Calculated properties

AlMe2Cl adsorbed on bare α-quartz SiO2(0001), closed by siloxane bridges, associative (non-dissociative) adsorption at 0.70 nm⁻²
functional: r2SCAN+rVV10
surface deformation energy: 0.12 eV
E(adsorbate in adsorbed geometry) − E(relaxed free adsorbate): 0.16 eV
E_int between the deformed adsorbate and surface: -0.88 eV
nonlocal dispersion contribution to the adsorption energy: -0.31 eV

adsorbed Br atom on the bare (111) surface of copper, adsorbate loading of 1.14 per nm²
functional: r2SCAN+rVV10
surface deformation energy: 0.06 eV
E_int between the deformed adsorbate and surface: -3.38 eV
nonlocal dispersion contribution to the adsorption energy: -0.20 eV
adsorption ΔZPE: 0.02 eV
top harmonic vibrational wavenumber of the adsorbate: 228 cm^-1

Al(NMe2)3 adsorbed on Ru(0001), with a full layer of H in fcc hollows, associative (non-dissociative) adsorption at 0.99 nm⁻²
functional: r2SCAN+rVV10
remark: a bond of the surface opens
surface deformation energy: 0.93 eV
E(adsorbate in adsorbed geometry) − E(relaxed free adsorbate): 2.04 eV
E_int between the deformed adsorbate and surface: -4.13 eV
nonlocal dispersion contribution to the adsorption energy: -1.05 eV

atomic F on the (2×1)-reconstructed silicon (100) surface whose dimers each carry one OH and one H, with OH always on the same side of the row, adsorbate loading of 0.85 per nm²
functional: r2SCAN+rVV10
remark: a bond of the surface opens
surface deformation energy: 2.71 eV
E_int between the deformed adsorbate and surface: -6.73 eV
nonlocal dispersion contribution to the adsorption energy: -0.08 eV
adsorption ΔZPE: 0.06 eV
top harmonic vibrational wavenumber of the adsorbate: 809 cm^-1

W(CO)6 on TiN(111) capped by 1 ML O in the N lattice sites of the next layer, associative (non-dissociative) adsorption at 1.08 nm⁻²
functional: r2SCAN+rVV10
remark: an idealized termination
surface deformation energy: 0.00 eV
E(adsorbate in adsorbed geometry) − E(relaxed free adsorbate): 0.02 eV
E_int between the deformed adsorbate and surface: -0.48 eV
nonlocal dispersion contribution to the adsorption energy: -0.41 eV

HfBr4 adsorbed on amorphous Si3N4 with 4.3 NH2 and 4.3 NH per nm², coverage 0.86 per nm², intact
functional: r2SCAN+rVV10
remark: one small patch, and a learned potential made the glass; the surface is metastable, as it has a lower form; at best metastable, as a reacted form is lower in r2SCAN+rVV10
surface deformation energy: 0.88 eV
E(adsorbate in adsorbed geometry) − E(relaxed free adsorbate): 2.46 eV
E_int between the deformed adsorbate and surface: -5.37 eV
nonlocal dispersion contribution to the adsorption energy: -0.63 eV
adsorption ΔZPE: 0.02 eV
top harmonic vibrational wavenumber of the adsorbate: 242 cm^-1

benzotriazole adsorbed on fluorinated α-Al2O3(0001), with 15.3 bridging F per nm², associative (non-dissociative) adsorption at 0.73 nm⁻²
functional: r2SCAN+rVV10
surface deformation energy: 0.01 eV
E(adsorbate in adsorbed geometry) − E(relaxed free adsorbate): 0.00 eV
E_int between the deformed adsorbate and surface: -0.56 eV
nonlocal dispersion contribution to the adsorption energy: -0.39 eV

aniline adsorbed on bare monoclinic HfO2(001), associative (non-dissociative) adsorption at 0.95 nm⁻²
functional: r2SCAN+rVV10
remark: the surface is metastable, as it has a lower form
surface deformation energy: 0.26 eV
E(adsorbate in adsorbed geometry) − E(relaxed free adsorbate): 0.09 eV
E_int between the deformed adsorbate and surface: -2.01 eV
nonlocal dispersion contribution to the adsorption energy: -0.42 eV

Zr(NEtMe)4 adsorbed on bare Co(0001), coverage 0.68 per nm², intact
functional: r2SCAN+rVV10
surface deformation energy: 0.52 eV
E(adsorbate in adsorbed geometry) − E(relaxed free adsorbate): 1.25 eV
E_int between the deformed adsorbate and surface: -4.35 eV
nonlocal dispersion contribution to the adsorption energy: -1.43 eV

CH3 on Si0.5Ge0.5(100)-(2×1):H, one H on every dimer atom, associative (non-dissociative) adsorption at 0.82 nm⁻²
functional: r2SCAN+rVV10
remark: one random arrangement of the alloy; at best metastable, as a reacted form is lower in r2SCAN+rVV10; a bond of the surface opens
surface deformation energy: 2.61 eV
E(adsorbate in adsorbed geometry) − E(relaxed free adsorbate): 0.36 eV
E_int between the deformed adsorbate and surface: -4.18 eV
nonlocal dispersion contribution to the adsorption energy: -0.11 eV
adsorption ΔZPE: 0.17 eV
top harmonic vibrational wavenumber of the adsorbate: 3102 cm^-1

adsorbed InCl3 on bare amorphous InGaZnO4, associative (non-dissociative) adsorption at 0.86 nm⁻²
functional: r2SCAN+rVV10
remark: one small patch, and a learned potential made the glass
surface deformation energy: 0.83 eV
E(adsorbate in adsorbed geometry) − E(relaxed free adsorbate): 1.51 eV
E_int between the deformed adsorbate and surface: -5.89 eV
nonlocal dispersion contribution to the adsorption energy: -0.48 eV
adsorption ΔZPE: 0.03 eV
top harmonic vibrational wavenumber of the adsorbate: 357 cm^-1

atomic F adsorbed on bare tetragonal SrTiO3(001), SrO-ended, coverage 0.83 per nm²
functional: r2SCAN+rVV10
remark: the real surface's reconstruction is left out
surface deformation energy: 1.28 eV
E_int between the deformed adsorbate and surface: -4.54 eV
nonlocal dispersion contribution to the adsorption energy: -0.03 eV
adsorption ΔZPE: 0.04 eV
top harmonic vibrational wavenumber of the adsorbate: 271 cm^-1